[DFT-HSE06] Ba2LaAuO6 (Fm-3m): computed band gap = 3.54 eV
[DFT-r2SCAN] Zr3Ni2In3 (P-62m): elastic constant (C11) = 195 GPa, elastic constant (C12) = 84.0 GPa, elastic constant (C13) = 94.2 GPa, elastic constant (C33) = 149 GPa, elastic constant (C44) = 72.6 GPa
[DFT-HSE06] BaCaAs2O7 (P-1): computed band gap = 5.77 eV
[DFT-r2SCAN] Hf4InC2Te (P-6m2): reflectance (450 nm) = 41 %, reflectance (550 nm) = 45 %, reflectance (633 nm) = 50 %, reflectance (650 nm) = 51 %
[r2SCAN+U] CuNiF4 (P2_1/c): electrons per atom (filled shells, Cu 3d) = 9.1, band centre from the valence band top (filled shells, Cu 3d) = -2.87 eV, electrons per atom (filled shells, Ni 3d) = 8.1, band centre from the valence band top (filled shells, Ni 3d) = -1.78 eV, electrons per atom (filled shells, F 2p) = 5.7, band centre from the valence band top (filled shells, F 2p) = -3.35 eV
[r2SCAN+rVV10] NaSCN·2H2O (C2/c): field gradient Vzz (S) = 21.7 ×10²¹ V/m², field gradient's asymmetry (S) = 0.01, quadrupole coupling size (S) = 36.4 MHz, highest NQR line (S) = 18.2 MHz
[DFT-r2SCAN] SrCa3 (Pmm2): net magnetic moment = 0.02 μB/atom
[DFT-r2SCAN] InRhF6 (R-3): volume = 13.1 Å³/atom